Q: What does HSEsol give for LiMg3InO5 (space group Cmcm)?
A: The calculated Eg (direct) is 4.93 eV, the crystal density is 4.75 g/cm^3 and the formation energy with respect to competing phases is 29 meV/atom.

Task: estimate the hybrid DFT (HSE06) result for Sr3Be2O3Te2 (space group R32).
Answer: calculated Eg (direct) 3.62 eV, calculated Eg (with SOC) 3.04 eV, crystal density 4.27 g/cm^3 and formation energy with respect to competing phases 5 meV/atom